Task: estimate the LDA result for InBN2 (P-4m2).
Answer: bulk modulus K 233 GPa

Task: estimate the PBEsol result for B2AsSb (P-4m2, no. 115) ((001) in-plane biaxial strain of +1.2%).
Answer: bulk modulus K 111 GPa

Q: What does PBEsol give for SrB6 (strontium boride) (Pm-3m, no. 221)?
A: The bulk modulus K is 152 GPa.

Task: estimate the PET-OMAD-S (machine-learned potential) result for InAl3As4 (P-43m).
Answer: bulk modulus K 63 GPa

Task: estimate the PET-OMat-S+D3(BJ) (machine-learned potential) result for InAl2P2As (I-4m2).
Answer: bulk modulus K 76 GPa

Task: estimate the PBEsol result for HfTiC (hafnium titanium carbide) (Cmmm, no. 65).
Answer: bulk modulus K 190 GPa

Q: What does PET-OMAD-S (machine-learned potential) give for C15 CaAl2 (Fd-3m)?
A: The bulk modulus K is 54 GPa.
As measured, it has a bulk modulus of 47 GPa.

Task: estimate the PET-OMAD-S (machine-learned potential) result for Zn2TeSe (P-4m2, no. 115).
Answer: bulk modulus K 55 GPa

Task: estimate the PBEsol result for vacancy-ordered double perovskite Rb2PtCl6 (Fm-3m).
Answer: bulk modulus K 14 GPa

Q: What does PET-OMAD-S (machine-learned potential) give for cubic diamond (C) (pressurized to 4 GPa)?
A: The bulk modulus K is 440 GPa.
In the lab, C (diamond, Fd-3m) at ambient pressure shows a bulk modulus of 442 GPa (isothermal).

Q: What does PET-OMAD-S (machine-learned potential) give for Zr2TiC3 (zirconium titanium carbide) (I4/mmm, no. 139)?
A: The bulk modulus K is 218 GPa.

Q: What does PET-OMAD-S (machine-learned potential) give for WSiC2 (P-4m2, no. 115) (remark: doubtful: the cell is unstable against strain in DFT)?
A: The bulk modulus K is 233 GPa.